wurtzite GaN in P63mc, Be on Ga's site next to Mn on Ga's site, charge +1, spin 1, about Cs symmetry, nucleus: Mn with 4 N at 1.72 to 1.84 Å, part of the defect and with the most spin by DFT-HSE06 (remark: transition-metal guests' couplings missed their lab check; the orbital term is left out, and may be large) => principal value of A(⁵⁵Mn) with the smallest absolute value -46.6 MHz, manganese-55 hyperfine tensor eigenvalue with the second-largest absolute value -57.6 MHz, A(⁵⁵Mn) principal value of largest magnitude -131 MHz, core-polarisation part of the ⁵⁵Mn Fermi contact term -270 MHz